First-principles data

Within LC-ωPBE-D3(BJ)/SMD//B3LYP-D4, Si-O bond scission in Si(OH)3-OGa(OH)2(H2O) (Ga silicate cluster model) by aqueous F⁻ (3 further explicit waters, etchant at 1 mol/L, an alternative to the lowest path found, associative path) (remark: this method missed its lab check; the metal has fewer neighbors than in many solids, so may react far more easily than its film; the metal may hold too few waters; forms with a further bridge, which can be much lower, were left out) is found to have a Gibbs free energy barrier at 25 °C (largest rise from the reactants or any preceding minimum) of 61.9 kJ/mol.

A gallium interstitial in niobium disilicide [P6222] was studied in r2SCAN (remark: not checked against measurements; it pushes an atom of Si off its site), where its solution energy of Ga relative to bulk Ga equals 3.45 eV.

Within harmonic transition-state theory on optB88-vdW//rev-vdW-DF2, the reaction CH3* → CH2* + H* on Si-terminated C54-TiSi2(111) precovered with 10.3 CH3 per nm² (1.36 nm² cell) (remark: the same calculation in rev-vdW-DF2 missed its lab check on clean surfaces' barriers; the surface itself rearranges; the layer rearranges into a lower form than its reference; the layer has a lower arrangement that the search missed; counts from the reactant's rearranged layer; may include a further rebuilding of the surface) is found to have a log10 kf(200 °C) in s⁻¹ of 4.0, a log10 kf(300 °C) in s⁻¹ of 5.6 and a log10 kf(400 °C) in s⁻¹ of 6.7.

the reactant complex of the gas-phase insertion Ti(CH3)2Cp2 + SiCl2 → Ti(SiCl2CH3)(CH3)Cp2 (singlet) was studied in ωB97X-D3(BJ), where its Ti–C distance (bond broken in the reaction) equals 2.35 Å, its Ti–C Mayer BO (bond cleaved in the reaction) equals 0.61, its Ti-Si bond distance (bond that forms during the reaction) equals 4.28 Å, its MBO of the Ti–Si bond that forms in the reaction equals 0.10, its Si-C bond distance (bond that forms during the reaction) equals 2.02 Å and its MBO of the Si–C bond that forms in the reaction equals 0.79.

SiH3CH3 on Co/Si-terminated CoSi(100) with 3.4 preadsorbed CO per nm² (1.17 nm² cell) was studied in r2SCAN+rVV10//rev-vdW-DF2 (remark: the same calculation in rev-vdW-DF2 missed its lab check on clean surfaces; the slab's lower magnetic state isn't used), where its adsorption energy, with more negative values meaning stronger binding equals -1.69 eV.

Mercury at the aluminum position in α-alumina (net spin 1 μB at charge -2 and 0 μB at charge -3) was studied in HISS (remark: such barriers missed their lab check, and real ones can be far lower), where its classical electron trapping barrier from configuration-coordinate potential energy curves, defect charge -2 before capture equals 0.01 eV and its ΔEb for e⁻ capture (Marcus), initial charge state -2 equals 0.01 eV.

Within HSE06, gold at the hafnium position in ordered Hf0.5Zr0.5O2 [Pc] (net spin 0 μB at charge -1 and 1 μB at charge -2) (remark: the host also self-traps holes; such values missed their lab check) is found to have a free-to-bound emission linewidth at 0 K (hole capture in charge state -2) of 0.58 eV.

The aluminum-zinc pair (Al_Ga–Zn_Ga) in wurtzite gallium nitride [P63mc] (net spin 1 μB at charge 0 and 0 μB at charge -1) was studied in DD-r2SCAN + one-dimensional multiphonon theory with HSE06 coupling (remark: from an extrapolated curve; other routes probably dominate; such values missed their lab check badly, and real capture can be far faster), where its σp (direct multiphonon, 300 K, q = -1) equals 7.2e-16 cm².

The recoil ejection of GaF2 from the surface of reconstructed amorphous InGaZnO4 with OH, plus 6.9 HF per nm² (kick along the outward normal to the group GaF2 as a whole, which has 2 Ga-O bonds to the surface and whose Ga lies 1.08 Å below the highest atom, 1.16 nm² cell at 0 K) was studied in r2SCAN (remark: not checked against measurements; a learned potential made the glass), where its frozen-fragment dissociation energy for loss of neutral GaF2 equals 6.97 eV.

Within ωB97M(2) with measured sublimation enthalpies and rev-vdW-DF2's formation energy of the solid, the reaction Al(CH3CH(CH2)CH3)3(g) + Ru(EtCp)2(g) → RuAl(s) + 7/4 EtCpH(g) + 3 CH3C(CH2)CH3(g) + 7/8 C2H4(g) (EtCpH: 1-ethylcyclopentadiene) (remark: the same calculation in ωB97M-V missed its lab check) is found to have a ΔHr at 298 K of 2.06 eV.

Ge on Zn's site in zinc-blende ZnSe [F-43m] (neutral) was studied in r2SCAN + T-matrix and Boltzmann transport (remark: this method missed its lab check), where its lattice thermal conductivity at 300 K for a defect concentration of 1 × 10¹⁷ cm⁻³ equals 18.1 W m-1 K-1, its 300 K lattice thermal conductivity at a defect density of 1E18 cm-3 equals 17.7 W m-1 K-1, its phonon thermal conductivity at 300 K and a defect density of 1 × 10¹⁹ cm⁻³ equals 15.4 W m-1 K-1, its lattice contribution to the thermal conductivity at 300 K with 1 × 10²⁰ defects per cm³ equals 10.1 W m-1 K-1 and its phononic thermal conductivity at 300 K with 1 × 10²¹ defects per cubic centimetre equals 4.59 W m-1 K-1.

Within r2SCAN, brittle cleavage parallel to the (100) crystallographic plane of indium phosphide [F-43m] (cut between atomic planes 1.48 Å apart, with P outermost on one side and In on the other) (remark: on a k-mesh that may miss the band edges) is found to have a calculated Eg (rigid opening δ = 0.15 Å) of 0.92 eV, a calculated Eg (rigid opening δ = 0.3 Å) of 0.74 eV, a calculated Eg (rigid opening δ = 0.45 Å) of 0.50 eV, a calculated Eg (rigid opening δ = 0.6 Å) of 0.22 eV, a calculated Eg (rigid opening δ = 0.8 Å) of 0.00 eV and a calculated Eg (rigid opening δ = 0.84 Å) of 0.00 eV.

Within RPBE//r2SCAN+rVV10, the reaction Si2H6(g) → SiH3* + SiH3* (dissociative adsorption; SiH3 goes to the Ge atom and SiH3 to the Ga atom) at the two atoms of one dimer (bare Ge and bare Ga) on H-terminated Ge(001)-(2×1) except at the reaction site (2.56 nm² cell) (remark: r2SCAN+rVV10 missed its lab check on barriers) is found to have an activation barrier from the adsorbed state of 0.73 eV, a ΔE‡ measured from the infinitely separated reactants of 0.89 eV, a reverse reaction barrier of 1.57 eV and an overall energy barrier (largest rise from any state to a later one) of 0.89 eV.

Gd,F-codoped t-ZrO2 (P42/nmc) with 12.5% Gd on the cation sublattice and 6.25% F on the anion sublattice (stress-free, one quasi-random Zr28Gd4O60F4 cell) was studied in PBEsol (remark: the same calculation in r2SCAN+rVV10 missed its lab check), where its energy relative to the polar orthorhombic Pca2_1 phase equals 8.9 meV per formula unit.

Within HSE06, the hafnium-lithium pair (Hf_Al–Li_Al) in wurtzite aluminum nitride (charge 0, spin 1/2, about C1 symmetry, nucleus: Al with 4 N at 1.87 to 1.91 Å, 1.91 Å from the atom with the most spin) is found to have a ²⁷Al quadrupolar coupling constant of 5.82 MHz, a η of 0.46, a ∫(ρ↑ − ρ↓) dV over the atom's Voronoi cell of 0.001 electrons, an atomic s spin population ρs (PAW sphere) of -0.003 electrons, a p-projected spin magnetization within the atom's PAW sphere of -0.005 electrons and a d contribution to the site's PAW-sphere spin magnetisation of 0.004 electrons.

a substrate-free ultrathin HfO2 film (polar orthorhombic Pmn21 parent phase, (100) orientation, 8 cation layers) (indexed on a 3.4 × 5.1 × 3.8 Å cell, with 3 H2O taken up on each face per 39 Å² cell) was studied in r2SCAN+rVV10 (remark: not checked against measurements), where its mean surface M–(μ_1-H2O) distance equals 2.34 Å and its average Bader charge per surface H2O with 1 cation neighbor equals -0.01 e.

H-substituted cubic SrTiO3 (Pm-3m) ([H] = 6.2×10²⁰ cm⁻³, 1.23% of O sites) (periodic array of neutral dopants, at the undoped r2SCAN lattice, no spin-orbit coupling) was studied in r2SCAN (remark: the same calculation in HSE06 missed its lab check), where its rigid-band conductivity effective mass of the pure host at the same free-electron density equals 0.714 mₑ and its bare plasma energy for the same number of electrons in the rigid bands of the undoped host equals 1.10 eV.

An O atom (bonded to 4 In; 3.25 Å from the defect) at two interstitial H from a split H2 (charge 0; as one H on metal and a hydroxyl; the metals nearest to either H are In at 1.9 Å, In at 2.1 Å, In at 2.6 Å, In at 2.6 Å and In at 3.1 Å) in In2O3 (amorphous) was studied in r2SCAN (remark: such values missed their lab check; a learned potential made the glass; includes a lasting rearrangement of the glass), where its ¹⁷O QCC (C_Q) equals -2.15 MHz and its quadrupole asymmetry parameter η equals 0.45.

The removal of one surface atom as NH3(g) on β-Si3N4 (10-10) facet taken from the bare state to a loading of 6.8 adsorbed HBr per nm² (1.32 nm² cell) was studied in HSE06//r2SCAN+rVV10 (remark: not checked against measurements; a rebuilt layer, which a real surface needn't reach; an upper bound), where its ΔE_rem (minimum over sites found, any ligands supplied by the surface) equals 5.47 eV.

The reaction H2O(g) → O(surface) + H2(g) on O-covered Ta(110) at a coverage of 9.8 O atoms/nm², starting from the clean surface (0.92 nm² cell) was studied in rev-vdW-DF2//r2SCAN+rVV10 (remark: r2SCAN+rVV10 missed its lab check), where its average ΔE of reaction over the coverage range from zero to the present coverage equals -2.46 eV.

the aqueous cleavage of the Al-O bond of AlF2(H2O)-OAl(OH)2(H2O) (a cluster model of Al2O3) by OH⁻ (3 further explicit waters, etchant at 1 mol/L, hydrolysis) was studied in B3LYP-D4/C-PCM (remark: this method missed its lab check; the metal has fewer neighbors than in many solids, so may react far more easily than its film; the metal may hold too few waters; ωB97M-V's barriers on metals are below measured ones; forms with a further bridge, which can be much lower, were left out), where its ΔG at 25 °C from the lower to the upper of the two points defining the ωB97M-V barrier equals 8.8 kJ/mol.

the reaction of ZrCl2I2 with HI to form ZrClI3 and HCl in the gas phase was studied in transition-state theory with Eckart tunneling on PW6B95-D3(BJ)//ωB97X-D3(BJ) (remark: the same calculation in ωB97M-V missed its lab check on rates), where its log10 rate constant (cm3 molecule-1 s-1, 100 °C, high-P limit) equals -18.2, its log10 rate constant (cm3 molecule-1 s-1, 200 °C, high-P limit) equals -17.2, its log10 rate constant (cm3 molecule-1 s-1, 300 °C, high-P limit) equals -16.5 and its log10 rate constant (cm3 molecule-1 s-1, 400 °C, high-P limit) equals -16.0.

Within r2SCAN+rVV10//rev-vdW-DF2, H transfer from adsorbed HCOOH to the surface, leaving adsorbed HCOO, on Ir(211) already bearing 1.6 MeCp ligands per square nanometer (1.82 nm² cell) (remark: the same calculation in rev-vdW-DF2 missed its lab check on clean surfaces' barriers; any barrier to entering the layer is left out) is found to have an ETS relative to the gas-phase reactant of -1.13 eV.

Within r2SCAN, the magnesium-nitrogen pair (Mg_Al–N_O) in rhombohedral lanthanum aluminate (charge +4, C1 symmetry, local vibrational mode: the 4th highest of 4 found about its light atoms, mostly of atoms other than the defect's N and Mg) (remark: may lie within the host's longitudinal optical band) is found to have a squared amplitude of the normalised mass-weighted eigenvector on one O atom at a distance of 1.89 Å from the defect Mg of 0.55, a modal KE fraction (nearby O, higher value of 2) of 0.08, a fraction of the mode's kinetic energy on a nearby O atom (smaller contribution of 2 such atoms) of 0.08, a mode kinetic energy fraction on the defect Mg of 0.05 and a squared amplitude of the normalised mass-weighted eigenvector on one O atom at a distance of 1.90 Å from the defect Mg of 0.03.